Calculated properties

crystal  symmetry  case  functional  remark  result
Mo3IrO8  R-3, No. 148  biaxially strained by -0.8% in the (0001) plane  PET-OMat-S (machine-learned potential)  -  strain energy per atom 1.808 meV atom⁻¹; mean in-plane normal stress in the tension-positive convention -3.506 GPa
InGaAlSb3  P3m1, No. 156  -  DFT (PBE)  -  bulk modulus B_0 43 GPa
YSc2InN4  Pmm2, No. 25  biaxially strained by -2% in the (001) plane  PET-OMAD-S (machine-learned potential)  -  average volume per atom 12.0 Å³ per atom
CuGaSTe  I212121, No. 24  biaxially strained by -1.6% in the (010) plane  DFT (PBE)  -  longest Te bond length in the first coordination shell 2.612 Å; strain along the (010) plane normal 1.830 %
InGaTeSe  P2/m, No. 10  uniaxial [001] strain of +1.6%  DFT (PBEsol)  -  average DOS within approximately ±0.4 eV of the Fermi level 0.371 states/eV per atom
PbCd5Se6  P3m1, No. 156  -  GLLB-SC  doubtful  directional harmonic mean hole mass ⟨1/m_h*⟩⁻¹ 1.747 m_e
NbS2 (niobium disulphide)  P-3m1, No. 164  -  GFN1-xTB (tight binding)  -  average volume per atom 15.3 Å³ per atom
Sr2CuO3 (distrontium cuprate)  Immm, No. 71  uniaxial [010] strain of +0.75%  DFT (PBE)  doubtful  σ_uniaxial (tensile > 0) 1.001 GPa